First-principles data

According to DD-PBE0 on HSE06 geometries, substitutional Lu on the Hf site complexed with substitutional Nb on the Hf site in monoclinic HfO$_2$ (charge +1, spin 1/2, about C1 symmetry, nucleus: Lu with 7 O at 2.15 to 2.33 Å, part of the defect, 2.33 Å from the atom with the most spin) (remark: the isotropic part lacks core polarization) has an isotropic hyperfine constant a$_{iso}$ of lutetium-175 of -22.0 MHz and an anisotropic ¹⁷⁵Lu hyperfine constant b (A∥ = a + 2b) of -0.77 MHz.